Computed values

bare AlN(10-10), surface Al atom (bonded to 4 N; 0.8 Å below the surface's top heavy atom; one of 6 alike) / r2SCAN+rVV10 / shortest Al–N bond 1.83 Å / distance from Al to its farthest bonded N neighbor 1.96 Å